Task: estimate the r2SCAN+rVV10 result for LiUSn2S5 (space group Cmc21).
Answer: maximum integrated spin magnetization within an atomic sphere 1.22 Bohr magnetons and min E(other magnetic orders) − min E(altermagnetic orders) -7.2 meV per magnetic atom